DFT results

| formula | space group | case | functional | remark | surface energy [J/m²] |
|---|---|---|---|---|---|
| (110)-oriented BaSb₂Te₄ surface | P2₁/c, #14 | - | r2SCAN | - | 0.24 |
| (001)-oriented intermetallic ScFe surface | I4/mcm, #140 | - | PBEsol | - | 1.31 |
| magnesium niobium nitride Mg₂NbN₃ | Cmcm, #63 | (312) surface | r2SCAN | - | 1.47 |
| (021)-oriented LiBe₄BN₄ surface | Pmmn, #59 | - | r2SCAN | - | 0.68 |
| barium gallium arsenide Ba₃GaAs₃ | Pnma, #62 | (100) surface | r2SCAN | - | 0.55 |
| (010)-oriented perovskite calcium manganese oxide surface | Pnma, #62 | - | r2SCAN+U | may be polar | 1.45 |
| (111)-oriented Co₅SiB₂ surface | I4/mcm, #140 | - | r2SCAN | - | 2.53 |
| (101)-oriented BaB₅O₄ surface | Pmn2₁, #31 | - | PBEsol | may be polar | 1.60 |
| iron gallium boride Fe₆Ga₂B | Pnnm, #58 | (010) surface | r2SCAN | - | 1.64 |
| (112̄0)-oriented intermetallic U₂ZnGa₃ surface | P6₃/mmc, #194 | - | r2SCAN | - | 1.26 |
| (332)-oriented intermetallic Co₂Be surface | I4/mcm, #140 | - | r2SCAN | - | 2.60 |
| Ba2Sb2Te5 | P21/c | (010) surface | r2SCAN | - | 0.28 |
| (101̄0)-oriented intermetallic Sc₂CrCo₃ surface | P6₃/mmc, #194 | - | r2SCAN+rVV10 | - | 2.26 |
| palladium lead selenide PdPb₂Se | R3̄m, #166 | (112̄6) surface | r2SCAN+rVV10 | - | 0.57 |
| thallium silver bismuth fluoride TlAgBiF₆ | Cmmm, #65 | (111) surface | r2SCAN | - | 0.28 |
| (0001)-oriented intermetallic Ti₂CuZn₃ surface | P6₃/mmc, #194 | - | r2SCAN | - | 1.94 |